First-principles data

vdW-DF3-opt1 predicts that a neutral Ge interstitial in SnGeSi4 (space group P-3m1) (36-atom cell, from the pure elements) (remark: doubtful: it includes the strain energy of another functional's geometry) has a formation energy E_f of 2.76 eV.